When an O atom (neighbours Zn at 1.83 Å (which has 3 O), Zn at 1.86 Å (4 O), Zn at 1.91 Å (4 O); 2.89 Å from the defect) at an O vacancy (charge +2; the missing O was bonded to 1 In, 1 Ga and 1 Zn; nearest metals Zn at 2.2 Å, Ga at 3.0 Å, Zn at 3.4 Å, In at 3.4 Å and Zn at 3.4 Å) in a-InGaZnO₄ at a low density of 5.24 g/cm³ is calculated with r2SCAN ΔSCF (remark: not checked against measurements; a learned potential made the glass; the structure isn't a minimum in HSE06; includes a lasting rearrangement of the glass; without the cell's charged background, about 0.2 eV higher per unit of positive charge), the core-level O 1s binding-energy shift (relative to its element's mean in the defect-free film) is -0.97 eV.

When the N knock-on in Si₃N₄ (182-atom β-Si₃N₄ supercell at 0 K, primary knock-on atom on a threefold axis with 3 Si nearest neighbours, launched roughly 3° off [0001], 87° from head-on with one of them, on a line missing the N atom 2.9 Å ahead by 0.1 Å) is calculated with r2SCAN molecular dynamics, the farthest excursion of the struck atom (after a recoil of 11.9 eV) is 1.85 Å, the farthest excursion of the struck atom (after a recoil of 14.3 eV) is 2.24 Å, the farthest excursion of the struck atom (after a recoil of 15.7 eV) is 2.51 Å and the farthest excursion of the struck atom (after a recoil of 17.2 eV) is 2.87 Å.

When a two-atom system of uncharged N and Bi in free space (collision: head-on, energy: CM frame, electronic state: lowest found) is calculated with scalar-relativistic MP2 (remark: not checked against measurements; lacks spin-orbit coupling, which matters here), the distance of closest approach (at 1 eV) is 1.531 Å, the distance of closest approach (at 3 eV) is 1.479 Å, the distance of closest approach (at 10 eV) is 1.361 Å, the distance of closest approach (at 30 eV) is 1.189 Å, the distance of closest approach (at 100 eV) is 0.944 Å and the distance of closest approach (at 300 eV) is 0.711 Å.

We ran DD-PBE0 + transition-state theory with r2SCAN prefactors on H_i in a-In-Zn-O (In:Zn = 1:5) (independent structural model 5 with 150 atoms) (remark: a learned potential made the glass; the activation energy is too high, to judge by measurements) and found that its log10 of the defect's diffusivity in cm²/s (charge +1, at 100 °C) is -17.2, its log10 of the defect's diffusivity in cm²/s (charge +1, at 200 °C) is -13.7, its log10 of the defect's diffusivity in cm²/s (charge +1, at 300 °C) is -11.4 and its log10 of the defect's diffusivity in cm²/s (charge +1, at 400 °C) is -9.8.

We ran ωB97M-V without VV10//ωB97X-D3(BJ) on gaseous ReMe4 (name: tetramethylrhenium) and found that its dipole moment is 0.00 D.

We ran r2SCAN + Boltzmann transport with a constant mean free path on Pd₅CdSe (space group P4/mmm) (r2SCAN lattice parameters and atomic positions) (remark: this method missed its lab check; the bands' parts of the mean Hall coefficient nearly cancel, so unequal scattering could change even its sign) and found that its apparent carrier density from the size of the mean Hall coefficient at 295 K is 5.96 ×10²² cm⁻³ and its Hall mobility at 295 K per nm of mean free path is 0.430 cm²/(V s).

When the gas-phase reaction In(NEtMe)3 → In(NHMe)(NEtMe)2 + C2H4 is calculated with r2SCAN-D4//PBE0-D3(BJ) (remark: not checked against measurements), the reaction enthalpy at 298 K is 85.0 kJ/mol.

We ran DD-PBE0 on HSE06 geometries on an Al interstitial in sapphire (Al₂O₃) (charge -2, spin 1/2, about C3 symmetry, nucleus: O with 3 Al at 1.75 to 1.80 Å, 2.96 Å from the atom with the most spin, mean of 3 alike) (remark: the state is in doubt) and found that its isotropic ¹⁷O hyperfine coupling a is -42.3 MHz, its axial ¹⁷O hyperfine coupling b (A∥ = a + 2b) is -7.11 MHz and its net spin on the atom (in its Voronoi cell) is 0.049 electrons.

We ran RPBE on rescaled r2SCAN geometries on interstitial F (Fᵢ) diffusion in CuAl₂ (space group I4/mcm) (remark: not checked against measurements) and found that its migration barrier for diffusion in three dimensions (without zero-point energy) is 1.18 eV and its migration barrier for diffusion in three dimensions (with zero-point energy from r2SCAN) is 1.16 eV.

When *CH₃C(N)NH → *CH₃C(N)N + *H over Co(0001) is calculated with harmonic transition-state theory on RPBE//rev-vdW-DF2, the log10 of the forward rate constant in s⁻¹ (200 °C) is 0.2, the log10 of the forward rate constant in s⁻¹ (300 °C) is 2.5, the log10 of the forward rate constant in s⁻¹ (400 °C) is 4.1 and the log10 of the backward rate constant in s⁻¹ (300 °C, per site at unit coverages) is 3.3.

We ran r2SCAN ΔSCF on a C-on-O substitution paired with an interstitial H atom in HfZrO₄ (space group Pc) (polar orthorhombic phase, Hf and Zr in alternate (001) planes, charge +3, on the O site with 2 Zr at 2.04 to 2.16 Å and 1 Hf at 2.13 Å, atom: Zr with 6 O at 2.01 to 2.28 Å, 1 H at 2.42 Å and 1 C at 2.54 Å, 2.3 Å from the defect) (remark: such values missed their lab check, which had only other elements) and found that its core-level Zr 3d binding-energy shift (relative to the perfect crystal) is 0.87 eV, its initial-state part of the Zr 3d shift (relative to the perfect crystal) is 0.93 eV and its final-state (screening) part of the Zr 3d shift (relative to the perfect crystal) is -0.06 eV.

When tetragonal (P42/nmc) ZrO2 with La on 6.25% of the cation sites and compensating vacancies on 1.56% of the O sites, with the dopants filling adjacent cation planes in turn, normal to the polar phase's c axis (stress-free, Zr30La2O63 cell) is calculated with HSE06 on r2SCAN+rVV10 geometries (remark: not checked against measurements), the highest filled level relative to the polar Pca21 phase's (aligned at the anions) is -0.06 eV and the lowest empty level relative to the polar Pca21 phase's (aligned at the anions) is 0.45 eV.

We ran r2SCAN-D4//ωB97X-D3(BJ) on the SiF₃(NH₃) + F⁻ channel of DEA to gaseous SiF₄(NH₃) (remark: not checked against measurements) and found that its thermochemical threshold energy at 0 K is 3.40 eV.

We ran RPBE ΔSCF on r2SCAN+rVV10 geometries on a surface Ti atom (bonded to 5 N, and to Br of the adsorbate; 0.1 Å below the adsorbate-free surface's top heavy atom; one of 4 alike) beside intact adsorbed HfBr4 on bare, unpassivated (100) TiN (areal coverage of 0.86 per square nanometer) (remark: its lab check passed, but had no case like this) and found that its core-level Ti 2p3/2 binding-energy shift (relative to the substrate's own line) is 0.01 eV.

When the gas-phase dissociative electron attachment e⁻ + MoO2EtCl → MoO2Cl + C2H5⁻ is calculated with B2GP-PLYP-D3(BJ)//ωB97X-D3(BJ) (remark: not checked against measurements), the thermochemical threshold energy at 0 K is 3.30 eV.

When C on Si's site next to interstitial F in diamond cubic Si (space group Fd-3m) (charge +1) is calculated with r²SCAN (remark: such values missed their lab check; one k-point can split like atoms by about 0.3 eV; the frozen core may make Si's shifts 10 to 20% too large), the initial-state Si 2p binding-energy shift from the perfect crystal (mean over 2 atoms 3.7 Å from the defect's centre) is 0.25 eV, the initial-state Si 2p binding-energy shift from the perfect crystal (mean over 2 atoms 4.4 Å from the defect's centre) is 0.26 eV, the initial-state Si 2p binding-energy shift from the perfect crystal (one atom 4.8 Å from the defect's centre) is 0.32 eV and the initial-state Si 2p binding-energy shift from the perfect crystal (one atom 5.0 Å from the defect's centre) is 0.39 eV.

When the reaction Si-H* + GaMe3 → Si-GaMe2* + CH4 (ligand exchange on a hydrogen-ended surface) on Si0.5Ge0.5(100)-(2×1), with one H on each dimer atom (1.22 nm² cell) is calculated with transition-state theory on RPBE//r2SCAN+rVV10 (remark: not checked against measurements; one random arrangement of the alloy), the log10 of the rate of crossing the barrier in s⁻¹ (from the gas at 1 Torr, per free site, 100 °C) is -20.9, the log10 of the rate of crossing the barrier in s⁻¹ (from the gas at 1 Torr, per free site, 200 °C) is -16.5, the log10 of the rate of crossing the barrier in s⁻¹ (from the gas at 1 Torr, per free site, 300 °C) is -13.6 and the log10 of the rate of crossing the barrier in s⁻¹ (from the gas at 1 Torr, per free site, 400 °C) is -11.5.

We ran HSE06 on interstitial Au in alpha-quartz SiO2 (space group P3221) (in its lowest form at each charge) (remark: not checked against measurements) and found that its change in formation energy at a hydrostatic volume change of -1.5% (charge +1, Fermi level at the valence band top) is 71 meV, its change in formation energy at a hydrostatic volume change of +1.5% (charge +1, Fermi level at the valence band top) is -66 meV, its change in formation energy at -2% biaxial strain in the (001) plane (charge +1, Fermi level at the valence band top) is 201 meV, its change in formation energy at +2% biaxial strain in the (001) plane (charge +1, Fermi level at the valence band top) is -168 meV, its change in formation energy at -1% strain under uniaxial stress along [100] in the most favourable orientation (charge +1, Fermi level at the valence band top) is 27 meV and its change in formation energy at +1% strain under uniaxial stress along [100] in the most favourable orientation (charge +1, Fermi level at the valence band top) is -40 meV.

We ran transition-state theory on optB88-vdW//r2SCAN+rVV10 (no better than guessing on published processes) on the initial uptake of dichlorobis(cyclopentadienyl)hafnium after the inhibitor acetylacetone (enol) (100 Pa; a layer with a one-molecule gap in each cell wherever it stays) on bare Cu(111) versus amorphous HfO2 with 6.7 OH per nm² (precursor at 10 Pa) (remark: r2SCAN+rVV10 missed its lab check on sticking probabilities; first steps on ideal surfaces, not a film's selectivity; one patch of a glass that a learned potential made; the limits are for a further step that takes 1 s or no time; this approach missed its lab check on selectivity; uptake on Cu(111) is rough; uptake on HfO2 may be too low) and found that its lower limit of log10 of the uptake rate on Cu(111) over that on HfO2 (150 °C) is -0.9, its lower limit of log10 of the uptake rate on Cu(111) over that on HfO2 (250 °C) is -3.1, its lower limit of log10 of the uptake rate on Cu(111) over that on HfO2 (350 °C) is -2.9, its upper limit of log10 of the uptake rate on Cu(111) over that on HfO2 (150 °C) is 13.4, its upper limit of log10 of the uptake rate on Cu(111) over that on HfO2 (250 °C) is 13.1 and its upper limit of log10 of the uptake rate on Cu(111) over that on HfO2 (350 °C) is 13.0.

When an In atom (bonded to 5 O; to 6 O without the defect; 2.60 Å from the defect) at an O vacancy holding one H (charge -1; as H on metal; the missing O was bonded to 2 In, 1 Ga and 1 Zn; nearest metals In at 1.5 Å, In at 1.8 Å, In at 2.6 Å, In at 2.8 Å and Ga at 3.4 Å) in amorphous InGaZnO_x (In/Ga/Zn molar ratio 2/3/1) is calculated with LAK on r2SCAN geometries (remark: such values missed their lab check, which had only other elements; a learned potential made the glass; metals trap two of the electrons, and in HSE06 such forms are almost never as stable as charge +1), the quadrupole coupling C_Q of ¹¹⁵In is 168 MHz.

We ran LDA on P21/c HfO₂ with 6.25% of the cations replaced by Er, charge-balanced by O vacancies at 1.56% site concentration (coherent with the (111) plane of the polar phase at +2% biaxial strain, in its own most stable orientation, one SQS supercell (Hf₃₀Er₂O₆₃)) (remark: not checked against measurements) and found that its mean static permittivity (at fixed strain) is 18.0, its static permittivity normal to the film (at fixed strain, with its long axis at about 55° to the film's normal, its twofold axis at about 55° to the film's normal and the normal within its obtuse angle) is 18.6, its mean optical permittivity is 5.06, its lowest principal static permittivity (at fixed strain) is 15.3, its middle principal static permittivity (at fixed strain) is 19.1 and its highest principal static permittivity (at fixed strain) is 19.6.

We ran RPBE ΔSCF on r2SCAN+rVV10 geometries on a C atom (bonded to H, O and 2 C) of intact adsorbed iPrOH on bare Ru(0001) (coverage 0.99 per nm²) (remark: not checked against measurements) and found that its core-level C 1s binding-energy shift (relative to C bonded to H, O and 2 C in gaseous iPrOH, after adding the adsorbate-free surface's work function) is -1.07 eV.

When aqueous Si–O bond cleavage by H2O, assisted by H₃PO₄, in the low-k organosilicate model cluster Si(CH₃)₂(OH)-OSi(OH)₃ (explicit solvation by 3 further H2O, 1 mol dm⁻³ etchant, by an associative mechanism) is calculated with ωB97M-V/C-PCM//B3LYP-D4 (remark: this method missed its lab check; the change with temperature is unreliable), the log10 of the Eyring rate per bond in s⁻¹ (80 °C, 1 mol/L of etchant) is -4.1 and the log10 of the Eyring rate per bond in s⁻¹ (160 °C, 1 mol/L of etchant) is -3.0.

We ran PBEsol on gallium-doped wurtzite Al₀.₇₅Sc₀.₂₅N (8.33% of cation sites) ((0001) film, in-plane biaxial strain -2%, a single quasi-random Al₃₂Sc₁₂Ga₄N₄₈ configuration) (remark: not checked against measurements) and found that its lattice constant a is 3.164 Å and its lattice constant c is 5.123 Å.